Calculated properties

Formula; Symmetry; Case; Method; Remark; Result
reaction MoHCp(CO)3* → MoCp(CO)3* + H* on Mo(110) precovered with 9.1 NH per nm²; -; 1.75 nm² surface supercell; optB88-vdW//rev-vdW-DF2; "the same calculation in rev-vdW-DF2 missed its lab check on clean surfaces' barriers; an adsorbed state may be short-lived; it may split as it lands; the layer has a lower arrangement that the search missed; no saddle was found on the path"; barrier along the proposed path, relative to the adsorbed reactant 0.29 eV
amorphous Ga-Zn mixed oxide with a molar Ga-to-Zn ratio of 1:5; -; "Zn atom (neighbours O at 1.89 and 1.95 Å; nearest metal Zn at 2.65 Å; 2.07 Å from the defect) with the most spin in its sphere at an O vacancy holding one H (charge 0; as H on metal; the missing O was bonded to 4 Zn; nearest metals Zn at 1.9 Å, Zn at 2.0 Å, Zn at 2.1 Å, Zn at 2.4 Å and Zn at 3.6 Å)"; r²SCAN; "not checked against measurements; a learned potential made the glass; the isotropic part lacks core polarization; this form is never the stable one in HSE06"; "isotropic part of the ⁶⁷Zn hyperfine interaction 436 MHz; ⁶⁷Zn hyperfine coupling A_xx (smallest-magnitude principal value) 424 MHz; principal value of A(⁶⁷Zn) with the second-largest magnitude 428 MHz; zinc-67 principal hyperfine parameter A of largest magnitude 456 MHz"
the gas-phase oxidative addition RhCp(CO) + HF → RhHCpF(CO); -; -; ωB97M-V//ωB97X-D3(BJ); this method missed its lab check on transition metals' reaction enthalpies; "ΔH of reaction at 298 K -66.4 kJ/mol; reaction Gibbs energy Δ_rG at 100 °C and 1 bar -12.1 kJ/mol; reaction Gibbs energy Δ_rG at 200 °C and 1 bar 2.7 kJ/mol; reaction Gibbs energy Δ_rG at 300 °C and 1 bar 17.5 kJ/mol; reaction Gibbs energy Δ_rG at 400 °C and 1 bar 32.3 kJ/mol"
monoclinic HfO2; P21/c; W on Hf's site next to Y on Hf's site, charge -1, spin 1, about C1 symmetry, nucleus: Hf with 7 O at 2.00 to 2.29 Å, 3.4 Å from the atom with the most spin; PBEsol on HSE06 geometries; -; net spin within the atom's Voronoi cell 0.020 electrons